r2SCAN+rVV10 with HSE06 band edges gives I4/mcm KN3(112) on F-43m GaAs(100) a valence band offset of the film with respect to the substrate of -2.65 eV and a conduction band offset of the film with respect to the substrate of 1.57 eV.